| Compound | Space group | Case | Method | Remark | Result |
|---|---|---|---|---|---|
| exchange reaction TiI4(g) + SiH(CH3)3(g) → TiHI3(g) + SiI(CH3)3(g) | - | - | ωB97X-D3(BJ) | - | r(Ti–H) for the bond formed in the first product 1.65 Å; Mayer's bond order for the new titanium-hydrogen bond in the first-listed product 0.97; first product's Hirshfeld charge on titanium 0.24 e; r_Si–I (new bond in product 2) 2.45 Å; Mayer bond order of the new Si-I bond in the second product 1.06; Hirshfeld partial charge q(Si) in the second product 0.35 e |
| clean Cu(100) surface after uptake of 11.8 Cl atoms/nm² | - | lateral cell area of 1.01 nm² | r2SCAN+rVV10 | a rebuilt layer, which a real surface needn't reach | pre-modification mean Bader charge, lifted surface Cu bonded to 3 added Cl -0.02 e; average Bader charge after modification on lifted surface Cu bonded to 3 added Cl 0.65 e; average length of the intact Cu–Cu back bonds before surface modification, for a lifted surface Cu that binds 3 added Cl 2.518 Å; mean interatomic distance r(Cu–Cu) in the intact back bonds once the surface is modified, for a lifted surface Cu with 3 added Cl attached 2.552 Å |
| amorphous form of In<sub>2</sub>O<sub>3</sub> | - | O atom (bonded to 3 In; 2.89 Å from the defect) at interstitial H (charge -1; as H on metal; nearest metals In at 1.8 Å, In at 2.0 Å, In at 2.8 Å, In at 3.2 Å and In at 3.3 Å) | HSE06 on r2SCAN geometries | such values missed their lab check; a learned potential made the glass; usually not the lowest form at this charge | electric quadrupole coupling constant C_Q of the O-17 nucleus 5.59 MHz |
| oxygen interstitial in melt-quenched amorphous InGaZnO<sub>4</sub> (3 K/ps) | - | at a site where it rests at charge 0 as a peroxide ion, with O bonded to Ga at 2.06 Å, In at 2.37 Å, In at 2.44 Å, and O bonded to Ga at 1.86 Å, In at 2.44 Å, Fermi level at the conduction band minimum, against ½O2 | HSE06 (relaxed in HSE06) | a learned potential made the glass; not checked against measurements, and a related check on crystals missed; one site in one model | E^f (q = -1) 0.35 eV; E^f (q = -2) -1.05 eV |
| interstitial O in amorphous In-Zn oxide (In:Zn = 1:5) | - | mean over sites | hybrid DFT (HSE06) | a learned potential made the glass; not checked against measurements, and a related check on crystals missed; the RPA puts such levels lower in energy | charge-state transition level (0/2−) under the CBM 0.72 eV |
| coincidence interface of Si-terminated CoSi2(111) with Ru(0001) | - | near-coincidence match 7:13, rotated through 5.2°, Ru layer strained in plane by 2% and 2% | DFT (r2SCAN) | an idealized interface | shortest Co–Ru interatomic distance across the interface 2.70 Å; shortest Si–Ru interatomic distance across the interface 2.28 Å |
| sublimation Hf2(NMe2)8(s) → Hf2(NMe2)8(g) | - | crystalline molecular solid, C2/c symmetry, primitive-cell Z = 2 | rev-vdW-DF2 | this method missed its lab check on differences between like compounds; this functional's sublimation energies depend on the pseudopotentials | static sublimation energy without vibrational contributions 145.5 kJ/mol; sublimation enthalpy ΔH<sub>sub</sub> at 298 K 142.7 kJ/mol; negative of the intermolecular contribution to the lattice energy (−U<sub>inter</sub>) 149.2 kJ/mol; energy change on relaxing an isolated molecule from its crystal geometry -3.7 kJ/mol |
| Si(100)-(2×1) with one Si–NH<sub>2</sub> and one Si–H per dimer and all Si–NH<sub>2</sub> sites along the same edge of the row | - | reaction BuSH → SBu* + H* (by S-H scission, opening one of the surface's Si-Si bonds; BuSH = butanethiol), lateral cell area: 1.18 nm² | rev-vdW-DF2//r2SCAN+rVV10 | not checked against measurements | reaction energy to the adsorbed products, relative to the separated reactants -0.78 eV |
| the reaction CH3CHCHC* → CH3CCHC* + H* on Co/Si-terminated CoSi(100) | - | - | RPBE//rev-vdW-DF2 | not checked against measurements | reaction energy at infinite separation of the adsorbed species 0.25 eV |
| the gas-phase reaction AsMe3 + HF → AsMe2F + CH4 | - | - | CCSD(T)//PBE0-D3(BJ) | - | ΔH_298K for the reaction -44.9 kJ/mol |
| clean (-111) surface of monoclinic HfO<sub>2</sub> | - | ordered monolayer of the amine C6H7N (R-NH2 → RNH2*, R = phenyl) | BEEF-vdW on rev-vdW-DF2 geometries | this kind of calculation missed its lab check; at one density or more, protons moved, so the layer isn't quite the equation's product | packing density with the lower energy per molecule (2.29 vs. 4.58) 2.29 molecules/nm² |
| aqueous half-reaction [RuF4(H2O)2] + e⁻ ⇌ [RuF4(H2O)2]⁻ | - | - | PBE0-D3(BJ)/SMD//B3LYP-D4 with no outer waters and a literature proton hydration energy | the same calculation in ωB97M-V/SMD missed its lab check; the method's mean absolute error on like measurements is 0.38 V | E⁰ vs. standard hydrogen electrode 0.46 V |
| reaction Al(CH3CH(CH2)CH3)2(N(CH3)2)* → Al(CH3CH(CH2)CH3)(N(CH3)2)* + CH3CH(CH2)CH3* on Al-terminated Al3Ti(110) | - | - | r2SCAN+rVV10//rev-vdW-DF2 | the same calculation in rev-vdW-DF2 missed its lab check | forward barrier E<sub>a</sub>,fwd, referenced to the adsorbed reactant 0.05 eV; transition-state energy relative to the gas-phase reactant -1.90 eV |
| gaseous Zn(NH2NH)(CH3) | - | - | ωB97X-D3(BJ) | - | dipole moment 1.34 D |
| adsorbate-free Rh(111) | - | O atom (bonded to C and Si, and to Rh of the surface; one of 3 alike) of intact adsorbed Si(OEt)4, surface coverage 1.01 nm⁻² | r2SCAN on r2SCAN+rVV10 geometries | the hole is probably overscreened in this small cell | QTAIM charge of O in the presence of the core hole, including the hole's charge -0.82 e; change in adsorbate Bader electron population from the ground state to the core-hole state (overestimates electron transfer) 0.41 |
| the reaction SiHI* → SiH* + I* on Si-terminated hexagonal MoSi2(10-11) | - | - | rev-vdW-DF2 | - | r(Si···I) of the scissile bond in the transition structure 3.19 Å; magnitude of the TS imaginary frequency with the slab atoms held fixed 90 cm^-1; net Bader charge on the adsorbate in the activated complex -0.21 e; zero-point energy correction to the forward activation energy -0.02 eV |
| gaseous In(SH)2 | - | name: bis(sulfanyl)indium | binary-encounter-Bethe (BEB) theory on Hartree-Fock orbitals with an ωB97M-V threshold | not checked against measurements | total EI cross section (10 eV) 0.297 Å²; total EI cross section (12 eV) 1.32 Å²; total EI cross section (15 eV) 3.22 Å²; total EI cross section (20 eV) 6.20 Å²; total EI cross section (30 eV) 9.53 Å²; total EI cross section (50 eV) 11.9 Å² |
| gas-phase reaction As(iPr)3 → AsH(iPr)2 + propene | - | - | transition-state theory on r2SCAN-D4//PBE0-D3(BJ) | not checked against measurements | common logarithm of the unimolecular rate coefficient in the high-pressure limit (s⁻¹), 200 °C -12.1; common logarithm of the unimolecular rate coefficient in the high-pressure limit (s⁻¹), 300 °C -7.6; common logarithm of the unimolecular rate coefficient in the high-pressure limit (s⁻¹), 400 °C -4.4 |
| SrTiO<sub>3</sub> | Pm-3m, cubic | cubic perovskite, (001)[110] shear, remaining stress components relaxed | DFT (r2SCAN) | in r2SCAN the structure is unstable, or nearly so, even before it's strained | shortest Sr–O bond length at peak stress among bonds present in the unstrained crystal 2.63 Å; longest Sr-O distance at maximum stress among pairs that are neighbours in the undeformed lattice 3.25 Å; shortest Ti–O bond length at peak stress among bonds present in the unstrained crystal 1.9 Å; longest Ti-O distance at maximum stress among pairs that are neighbours in the undeformed lattice 2.27 Å |
| bare tetragonal W2N(001), of the β-Mo2N type | - | reaction SiMe3(NMe2) → SiMe3* + NMe2* (SiMe3(NMe2) = (dimethylamino)trimethylsilane), lateral cell area: 1.46 nm² | RPBE//r2SCAN+rVV10 | not checked against measurements; its electronic state is in doubt; the slab has a lower form | reaction energy to the adsorbed products, relative to the separated reactants 0.68 eV |
| RhGa<sub>3</sub> | Cmcm, orthorhombic | structure optimized with r2SCAN, axes chosen so that b > c > a | DFT (PBEsol) | - | a-axis ρ₀λ figure of merit in the constant-mean-free-path approximation 20.5 ×10⁻¹⁶ Ω m²; ρ₀λ product along b (constant mean free path approximation) 14.1 ×10⁻¹⁶ Ω m²; ρλ along the c axis at constant λ 13.9 ×10⁻¹⁶ Ω m²; ρ×λ figure of merit (constant mean free path, from the isotropic average of the conductivity tensor) 15.6 ×10⁻¹⁶ Ω m² |
| the aqueous cleavage of the Si-N bond of Si(NHSiH3)(NH2)2-NHSiH3 (a cluster model of silicon nitride) by HF with H3O⁺ | - | 3 further explicit waters, etchant at 1 mol/L, its parts already together, an alternative to the lowest path found, associative path | ωB97M-V/SMD//B3LYP-D4 | this method missed its lab check; ωB97M-V's Si-N barriers are far below those from measured etch rates | overall free-energy barrier ΔG‡ (25 °C, largest climb from the reactants or any earlier minimum) 56.1 kJ/mol |
| isolated slab with 6 metal-atom layers built from bulk ferroelectric Pca21 ZrO<sub>2</sub> in the (001) orientation | - | polar axis c, with 1 × (O added as a peroxide) on each face per 27 Å² cell, faces named by its polarization as cut | one-shot HSE06 on r2SCAN+rVV10 orbitals and geometries | not checked against measurements; the film left that phase as it relaxed, and what it became depends on the search; the k-mesh can miss a band edge | ionization energy at the positive polar face 7.64 eV; ionisation energy at the polarisation's negative face 7.76 eV; P+ surface electron affinity 2.75 eV; P− surface electron affinity 2.87 eV; calculated bandgap (counting any surface states) 4.9 eV |
| cleavage of the HfCl<sub>3</sub>–NiPr<sub>2</sub> bond in gas-phase HfCl<sub>3</sub>(NiPr<sub>2</sub>) | - | - | r2SCAN-D4//ωB97X-D3(BJ) | not checked against measurements | bond dissociation energy at 0 K 4.10 eV |
| CdSe | P63mc | I2 stacking fault on (0001) | r2SCAN with an RPA correction | - | planar fault energy 2.8 mJ/m² |
| alpha-quartz SiO2 | P3221 | As on Si's site next to S on O's site, charge +1, atom: S with 1 As at 2.10 Å and 1 Si at 2.14 Å, part of the defect | DFT (r2SCAN) | - | ground-state Bader charge of S -0.75 e |
| a-In–Ga–Zn–O with cation ratio In:Ga:Zn = 1:1:2 | - | Zn atom (neighbours O at 1.87, 1.91 and 1.99 Å; H at 1.74 Å; nearest metal Ga at 2.98 Å; 1.74 Å from the defect) at an O vacancy holding two H (charge +2; as one H on metal and a hydroxyl; the missing O was bonded to 2 In and 2 Zn; nearest metals Zn at 1.8 Å, In at 2.1 Å, In at 2.4 Å, Zn at 3.0 Å and Ga at 3.4 Å) | LAK on r2SCAN geometries | such values missed their lab check; a learned potential made the glass; the sign means little, as η is near 1 | ⁶⁷Zn NMR quadrupolar coupling parameter C_Q 19.4 MHz; EFG asymmetry parameter η 0.92 |
| SiHF<sub>2</sub>* -> SiHF* + F* on PtSi(011) with Si termination, in the b < a < c setting | - | - | harmonic transition-state theory on optB88-vdW//rev-vdW-DF2 | the same calculation in rev-vdW-DF2 missed its lab check on barriers | log10(k<sub>1</sub>/s⁻¹), forward step, T = 200 °C 5.8; log10(k<sub>1</sub>/s⁻¹), forward step, T = 300 °C 6.9; log10(k<sub>1</sub>/s⁻¹), forward step, T = 400 °C 7.7; log10 k<sub>b</sub> (s⁻¹ per site, unit coverages) at 300 °C 6.0 |
| oxygen vacancy in amorphous indium–gallium–zinc oxide (In:Ga:Zn atomic ratio 1:3:2) | - | 168-atom model no. 5 | HSE06 + transition-state theory with r2SCAN prefactors | a learned potential made the glass; not checked against measurements | Arrhenius activation energy of the defect diffusivity (q = +2, 100–400 °C) 1.64 eV; common logarithm of the pre-exponential diffusion constant D₀ in cm² s⁻¹, charge state +2, 100 to 400 °C -0.7 |
| the gas-phase dissociation InMe(OH) → In(OH) + CH3 | - | - | CCSD(T)//ωB97X-D3(BJ) | not checked against measurements | bond dissociation energy at 0 K 0.58 eV |
| wurtzite-phase GaN in which arsenic occupies 2.08% of the anion positions | - | Ga<sub>48</sub>N<sub>47</sub>As cell at its equilibrium lattice parameters | DFT (PBEsol) | the same calculation in r2SCAN+rVV10 missed its lab check | ε<sub>∞</sub> perpendicular to c 6.04; high-frequency dielectric constant parallel to the c axis 6.25 |
| a-In–Ga–Zn–O with cation ratio In:Ga:Zn = 5:1:3 | - | In atom (bonded to 6 O; 2.57 Å from the defect) at an O vacancy holding two H (charge +2; as one H on metal and a hydroxyl; the missing O was bonded to 2 In and 1 Zn; nearest metals In at 2.0 Å, In at 2.1 Å, Zn at 2.3 Å, In at 3.2 Å and Zn at 3.3 Å) | HSE06 on r2SCAN geometries | such values missed their lab check, which had only other elements; a learned potential made the glass | ¹¹⁵In C_Q -143 MHz |